theta-alumina, +1.6% [100] uniaxial strain; MS2; calculated band gap E_g: 5.07 eV [measured: unstrained Al2O3 (θ, C2/m): band gap = 7.4 eV]
ScZrAl4 [F-43m]; MACE-MPA-0 (machine-learned potential); formation energy: -0.51 eV/atom
L12 TiCo3 [Pm-3m], +2.4% biaxial strain in the (110) plane, other dimensions held; WC; magnetic moment: 0.68 μB per atom
In4NAs3 [Amm2]; HLE17; mean density of states in a window of roughly ±0.2 eV centred on E_F: 0.130 states/eV per atom
InGaAl2N4 [R-3m], at 20 GPa; PBEsol (remark: without LO-TO splitting); maximum zone-center phonon frequency (no LO-TO splitting): 787 cm^-1
RbGaSbH [P3m1]; r2SCAN+D3(BJ) (remark: without LO-TO splitting); maximum zone-center phonon frequency (no LO-TO splitting): 1631 cm^-1
SrCa5P3At3 [Cm]; optPBE-vdW; V/N: 32.0 Å³ per atom
CoPdNi4 [Cmmm]; PET-OMat-S (machine-learned potential) (remark: without LO-TO splitting); maximum zone-center phonon frequency (no LO-TO splitting): 261 cm^-1